LuIrAl (10-10) (P-62m), 17.9 Å film; r2SCAN; electron work function: 3.30 eV
Sr<sub>6</sub>Sb<sub>3</sub>O<sub>2</sub> (101) (I4/mmm), 9.7 Å film; PBEsol; electron work function: 3.08 eV
Co2CuAl2 (I4/mmm), (110) surface, 6.0 Å film; vdW-DF2; electron work function: 4.53 eV
Zr<sub>2</sub>AuC (100) (Cmcm), 6.5 Å film; HSE06; electron work function: 3.41 eV
VPd (001) (P4/nmm), 11.9 Å film; HSE06; electron work function: 4.99 eV
Ba<sub>2</sub>MgAu<sub>6</sub>Si (11-20) (R-3m), 10.1 Å film; PBEsol; electron work function: 4.04 eV
Ti3Nb (Amm2), (010) surface, 6.3 Å film; PBEsol; electron work function: 3.46 eV
rock-salt neptunium monotelluride (110), 4.3 Å film; HSE06; electron work function: 3.42 eV
TiFe2Co5 (I4/mmm), (100) surface, 9.6 Å film; r2SCAN (remark: doubtful); electron work function: 4.69 eV
Ba6Au2Al (Fmmm), (100) surface, 5.7 Å film; HSE06; electron work function: 2.39 eV
Mg4Sc3Ag (P4/mmm), (110) surface, 4.9 Å film; r2SCAN; electron work function: 3.68 eV
MgScIr<sub>2</sub>Ga<sub>2</sub>, slab cut parallel to the (11-20) plane, about 9 Å thick, with Al for the outermost Ga; PBEsol; electron work function: 4.47 eV
CuTeSe (110) (P2<sub>1</sub>3), 8.9 Å film; HSEsol; electron work function: 5.36 eV
Ta<sub>6</sub>Nb (10-11) (R-3), 8.2 Å film; r2SCAN; electron work function: 3.97 eV
TaRhP (010) (Pnma), 7.5 Å film; r2SCAN; electron work function: 4.56 eV
CrIr4, (110) film, about 8 Å thick ({210} on the underlying cubic axes), with Co for the outermost Ir; SCAN+rVV10 (remark: doubtful); electron work function: 4.80 eV